Computed values

## Fe1 Pd2 Zn1 in P4/mmm, no. 123, (110) surface, 7.8 Å thick layer
HSE06 results
computed band-gap energy: 0.00 eV

## Ca1 O3 Pd1 in Cmcm, no. 63
HSE06 results
computed band-gap energy: 2.44 eV

## Mn1 Mo1 Nb1 Ta1 in F-43m, no. 216, (110) surface, 4.4 Å thick layer
HSE06 results
computed band-gap energy: 0.00 eV

## Ag1 Cd1 Li1 S4 Si1 in I-4, no. 82
PBEsol results
computed band-gap energy: 1.69 eV

## Sn1 Ti3 in Pmmn, no. 59
r2SCAN results
computed band-gap energy: 0.00 eV

## C1 Cd1 N2 in R-3m, no. 166
sX-LDA results
computed band-gap energy: 3.07 eV

## V2 W1 in P63/mmc, no. 194, (10-10) surface, 12.7 Å thick layer
HSE06 results
computed band-gap energy: 0.00 eV

## La2 Pd6 Sn1 in P-3m1, no. 164, (10-11) surface, 3.9 Å thick layer
PBEsol results
computed band-gap energy: 0.00 eV